{"compound": "W4Si3", "space_group": "I-43d", "system": "(611) surface", "method": "DFT (r2SCAN)", "surface energy per unit area [J m-2]": 2.14}
{"compound": "(211)-oriented Ba₄Mn₂TiSnO₁₁ surface", "space_group": "P4₂/mmc", "method": "DFT (r2SCAN)", "surface energy per unit area [J m-2]": 0.96}
{"compound": "Mn2FeRuO6", "space_group": "R3", "system": "(10-17) surface", "method": "r2SCAN+U", "surface energy per unit area [J m-2]": 1.15}
{"compound": "(10-10)-oriented LaMoN₃ surface", "space_group": "P31c", "method": "DFT (r2SCAN)", "surface energy per unit area [J m-2]": 1.06}
{"compound": "(100)-oriented LaCo₄Al surface", "space_group": "Cmmm", "method": "DFT (r2SCAN)", "surface energy per unit area [J m-2]": 1.64}
{"compound": "GeTe (germanium(II) telluride)", "space_group": "R3m", "system": "(0001)-oriented surface", "method": "r2SCAN+rVV10", "surface energy per unit area [J m-2]": 0.14}
{"compound": "ZnSnSb₂ (zinc tin antimonide)", "space_group": "F-43m", "system": "(331)-oriented surface", "method": "r2SCAN+rVV10", "surface energy per unit area [J m-2]": 0.57}
{"compound": "(311)-oriented NbVMn₄ surface", "space_group": "F-43m", "method": "DFT (r2SCAN)", "surface energy per unit area [J m-2]": 2.07}
{"compound": "(010)-oriented LuTcN₃ surface", "space_group": "Pnma", "method": "DFT (r2SCAN)", "remark": "perhaps lowered by a distortion", "surface energy per unit area [J m-2]": 1.13}
{"compound": "(113)-oriented Mn₄Os₂Zn₂C surface", "space_group": "P4/mmm", "method": "DFT (r2SCAN)", "surface energy per unit area [J m-2]": 2.06}
{"compound": "(10-10)-oriented GdBrCl surface", "space_group": "P6₃mc", "method": "r2SCAN+rVV10", "surface energy per unit area [J m-2]": 0.60}
{"compound": "(001)-oriented Tl₂Sb₂TeSeS₂ surface", "space_group": "P-1", "method": "r2SCAN+rVV10", "surface energy per unit area [J m-2]": 0.24}
{"compound": "Ni9Rh4In3", "space_group": "P-43m", "system": "(110) surface", "method": "DFT (r2SCAN)", "surface energy per unit area [J m-2]": 1.64}
{"compound": "(001)-oriented PtTh₃H₄O₄ surface", "space_group": "P4/mmm", "method": "DFT (r2SCAN)", "surface energy per unit area [J m-2]": 0.46}
{"compound": "LuCuO3", "space_group": "Pna21", "system": "(010) surface", "method": "r2SCAN+U", "surface energy per unit area [J m-2]": 1.01}
{"compound": "(11-20)-oriented HfNbMn₄ surface", "space_group": "P6₃mc", "method": "DFT (PBEsol)", "surface energy per unit area [J m-2]": 3.08}
{"compound": "(10-14)-oriented Al₆TcO₁₂ surface", "space_group": "R-3", "method": "DFT (r2SCAN)", "surface energy per unit area [J m-2]": 1.63}
{"compound": "(310)-oriented Ti₄Fe₃Cu surface", "space_group": "Im-3m", "method": "DFT (r2SCAN)", "surface energy per unit area [J m-2]": 2.33}
{"compound": "Li5SbSe", "space_group": "P63/mmc", "system": "(10-11) surface", "method": "DFT (r2SCAN)", "surface energy per unit area [J m-2]": 0.46}
{"compound": "(001)-oriented Ca₂SnS₄ surface", "space_group": "I-42m", "method": "r2SCAN+rVV10", "surface energy per unit area [J m-2]": 0.29}
{"compound": "NaZnP", "space_group": "P63/mmc", "system": "(11-24) surface", "method": "DFT (r2SCAN)", "surface energy per unit area [J m-2]": 0.69}
{"compound": "(116)-oriented Ba₂Mn₂BeAs₂Te₂ surface", "space_group": "P-4m2", "method": "r2SCAN+rVV10", "surface energy per unit area [J m-2]": 0.71}
{"compound": "(101)-oriented MnFe₄Al₃ surface", "space_group": "I4/mmm", "method": "DFT (r2SCAN)", "surface energy per unit area [J m-2]": 1.84}
{"compound": "NdS₂ (neodymium disulfide)", "space_group": "P2₁/c", "system": "(100)-oriented surface", "method": "r2SCAN+rVV10", "surface energy per unit area [J m-2]": 0.77}
{"compound": "(021)-oriented Sn₂B₂O₇ surface", "space_group": "C2/m", "method": "DFT (r2SCAN)", "surface energy per unit area [J m-2]": 0.91}
{"compound": "Ga3RhO6", "space_group": "R3", "system": "(0001) surface", "method": "DFT (r2SCAN)", "surface energy per unit area [J m-2]": 1.17}
{"compound": "(210)-oriented FeRhSb surface", "space_group": "F-43m", "method": "DFT (r2SCAN)", "surface energy per unit area [J m-2]": 1.31}
{"compound": "(10-10)-oriented LaMn₂N₂ surface", "space_group": "P-3m1", "method": "DFT (r2SCAN)", "surface energy per unit area [J m-2]": 1.31}
{"compound": "(210)-oriented Cr₃Ni₂C surface", "space_group": "P4₁32", "method": "DFT (r2SCAN)", "surface energy per unit area [J m-2]": 2.39}
{"compound": "(321)-oriented Co₇B surface", "space_group": "Im-3m", "method": "DFT (r2SCAN)", "remark": "perhaps lowered by a distortion", "surface energy per unit area [J m-2]": 2.15}
{"compound": "(210)-oriented Cr₂IrO₆ surface", "space_group": "P4₂/mnm", "method": "DFT (r2SCAN)", "surface energy per unit area [J m-2]": 1.63}
{"compound": "(100)-oriented CsPdF₄ surface", "space_group": "C2/c", "method": "DFT (r2SCAN)", "surface energy per unit area [J m-2]": 0.21}